Relaxed structures from a DFT study of the aqueous cleavage of the Si-N bond of Si(NH2)(OH)2-NHSiH3 (a cluster model of silicon nitride) by F⁻ with NH4⁺; 3 further explicit waters, its parts already together

They can include metastable forms and fragments. Learned potentials proposed many of the starting structures.

The reactants' complex (1 F, 18 H, 3 N, 5 O and 2 Si atoms, singlet), relaxed in B3LYP-D4 in a continuum of water:
29
pbc="F F F"
N 0.471 0.461 2.073
Si -0.539 0.718 0.525
O -0.268 -0.568 -0.353
O 0.027 2.151 -0.007
N -2.151 0.943 1.036
Si -3.43 -0.211 1.235
F 2.387 1.999 -0.95
N 1.364 0.111 -2.487
O 3.113 0.285 0.934
O -2.05 -1.702 -1.99
O 1.885 -2.099 0.057
H 1.488 0.422 1.833
H 0.239 -0.417 2.553
H 2.837 -0.59 0.58
H 0.969 2.168 -0.37
H -2.4 1.908 1.266
H -2.834 -1.558 1.392
H -4.218 0.131 2.447
H -4.37 -0.243 0.083
H 2.008 -0.639 -2.758
H 0.344 1.215 2.758
H 1.888 0.895 -2.005
H 0.665 -0.247 -1.786
H -2.595 -0.981 -2.336
H 2.923 0.93 0.205
H 0.886 0.46 -3.323
H -1.407 -1.257 -1.373
H 1.738 -2.691 0.809
H 1.03 -1.595 -0.052

The products' complex (1 F, 18 H, 3 N, 5 O and 2 Si atoms, singlet), relaxed in B3LYP-D4 in a continuum of water:
29
pbc="F F F"
N -0.987 -2.953 -0.793
Si 0.472 -1.619 -0.777
O -0.202 -1.023 -2.173
O 1.499 -2.942 -0.841
N -0.641 2.07 -0.247
Si 0.366 3.178 0.642
F 1.776 -0.51 -0.778
N 1.407 0.19 2.501
O 0.413 1.602 -2.808
O -2.751 -0.552 1.151
O -0.122 -1.098 0.684
H -0.986 -3.518 -1.647
H -1.907 -2.508 -0.732
H -0.631 1.1 0.08
H 2.437 -2.702 -0.859
H -1.616 2.354 -0.363
H 0.047 3.282 2.093
H 0.201 4.518 0.03
H 1.772 2.728 0.512
H 1.783 -0.521 3.132
H -0.92 -3.603 -0.005
H -3.126 -1.347 1.557
H -0.197 1.948 -3.477
H 0.124 -0.142 -2.47
H 0.013 1.861 -1.932
H 2.21 0.702 2.128
H -1.799 -0.771 1.003
H 0.482 -0.571 1.306
H 0.884 0.847 3.085

An intermediate (1 F, 18 H, 3 N, 5 O and 2 Si atoms, singlet), relaxed in B3LYP-D4 in a continuum of water:
29
pbc="F F F"
N 0.126 -0.756 1.767
Si 0.745 0.381 0.285
O 1.822 -0.876 -0.071
O -0.784 0.278 -0.354
N 1.185 1.627 1.405
Si 1.912 3.145 1.017
F 1.349 1.328 -1.022
N -1.454 1.656 -2.579
O 0.937 -3.362 -0.868
O -2.868 -1.4 -0.073
O -1.203 -3.412 0.913
H -0.245 -1.668 1.459
H -0.628 -0.31 2.297
H 0.67 -3.273 -1.795
H -0.984 0.81 -1.196
H 1.005 1.484 2.397
H 2.085 3.881 2.299
H 3.252 3.019 0.387
H 1.079 3.99 0.122
H -0.959 1.317 -3.408
H 0.875 -0.959 2.436
H -2.453 1.602 -2.792
H -1.227 2.65 -2.491
H -3.456 -1.046 0.61
H 1.26 -2.466 -0.609
H 2.45 -0.644 -0.771
H -2.121 -0.748 -0.138
H -1.865 -2.782 0.549
H -0.502 -3.468 0.224

An intermediate (1 F, 18 H, 3 N, 5 O and 2 Si atoms, singlet), relaxed in B3LYP-D4 in a continuum of water:
29
pbc="F F F"
N 0.504 0.893 -1.035
Si -0.879 0.924 0.047
O -1.33 -0.702 -0.482
O -0.643 0.364 1.649
N -2.428 1.63 -0.337
Si -2.911 3.264 -0.101
F -0.358 2.531 0.594
N 0.508 -2.732 -0.332
O 2.775 -0.139 0.21
O 2.993 -2.123 -1.649
O 1.229 -1.527 2.155
H 0.437 0.27 -1.838
H 0.845 1.802 -1.343
H -2.089 -1.064 -0.003
H -0.424 1.092 2.25
H -3.115 1.02 -0.776
H -4.324 3.376 -0.567
H -2.887 3.706 1.319
H -2.122 4.258 -0.879
H -0.21 -1.971 -0.487
H 1.329 -2.597 -0.957
H 0.094 -3.655 -0.486
H 0.826 -2.639 0.649
H 2.422 -0.63 0.981
H 1.956 0.267 -0.202
H 2.956 -1.715 -2.528
H 3.023 -1.361 -1.012
H 0.505 -0.854 2.054
H 1.319 -1.69 3.105

An intermediate (1 F, 18 H, 3 N, 5 O and 2 Si atoms, singlet), relaxed in B3LYP-D4 in a continuum of water:
29
pbc="F F F"
N -1.209 1.696 -0.259
Si -0.304 0.55 -1.215
O 0.146 -0.903 -0.545
O 0.339 0.968 -2.71
N 1.404 1.274 -0.454
Si 2.845 0.212 -0.616
F -1.74 -0.07 -1.911
N -1.294 -3.152 -0.951
O 1.372 1.424 2.492
O -2.263 0.487 2.063
O 0.078 -0.987 2.216
H -2.107 1.973 -0.653
H -0.74 2.522 0.108
H -0.429 -1.718 -0.736
H -0.242 0.743 -3.452
H 1.287 1.47 0.559
H 4.04 1.089 -0.577
H 2.806 -0.504 -1.904
H 2.872 -0.711 0.533
H 1.582 2.186 -0.889
H -0.865 -3.966 -0.503
H -1.401 -3.385 -1.941
H -2.239 -3.072 -0.567
H 0.923 0.541 2.494
H 0.722 2.032 2.874
H -1.904 0.908 1.231
H -3.061 0.016 1.78
H -0.822 -0.593 2.294
H 0.203 -1.028 1.238

An intermediate (1 F, 18 H, 3 N, 5 O and 2 Si atoms, singlet), relaxed in B3LYP-D4 in a continuum of water:
29
pbc="F F F"
N -1.192 -0.583 2.331
Si -0.349 0.703 1.008
O 0.772 -0.412 0.632
O -0.101 1.67 2.371
N -1.867 0.77 0.154
Si -2.186 1.685 -1.269
F 0.28 1.948 -0.042
N 2.409 0.226 -1.287
O 2.066 -1.736 2.497
O -0.088 -2.305 -0.981
O 0.586 -0.921 -3.251
H -1.505 -1.447 1.878
H -1.995 -0.2 2.838
H 2.537 -1.074 3.023
H 0.307 2.52 2.152
H -2.63 0.168 0.456
H -3.575 1.356 -1.695
H -2.124 3.158 -1.073
H -1.289 1.359 -2.412
H 3.305 -0.263 -1.217
H -0.502 -0.862 3.033
H 1.91 -0.086 -2.142
H 2.58 1.233 -1.34
H -1.041 -2.412 -0.844
H 1.573 -1.205 1.797
H 1.755 -0.006 -0.429
H 0.198 -1.6 -0.316
H -0.086 -0.236 -3.389
H 0.252 -1.45 -2.482

An intermediate (1 F, 18 H, 3 N, 5 O and 2 Si atoms, singlet), relaxed in B3LYP-D4 in a continuum of water:
29
pbc="F F F"
N -1.976 0.116 1.079
Si -0.53 -0.176 -0.269
O -1.023 1.113 -1.166
O 0.62 -0.161 0.833
N 0.727 -0.648 -1.733
Si 2.258 0.286 -1.697
F -1.315 -1.592 -0.61
N -2.746 3.009 -0.257
O 1.954 -2.329 1.358
O 0.569 1.367 2.96
O 1.672 -3.387 -1.139
H -2.92 0.161 0.684
H -1.832 0.977 1.616
H -2.467 3.411 0.641
H 0.575 0.763 2.151
H 0.957 -1.656 -1.638
H 3.192 -0.389 -0.779
H 2.818 0.278 -3.071
H 1.984 1.676 -1.287
H 1.461 -1.463 1.165
H -1.977 -0.648 1.76
H -2.773 3.784 -0.925
H -1.676 1.788 -0.794
H 2.874 -2.072 1.513
H 0.251 -0.556 -2.638
H 0.259 0.805 3.685
H -3.712 2.689 -0.145
H 0.978 -4.062 -1.097
H 1.798 -3.088 -0.201
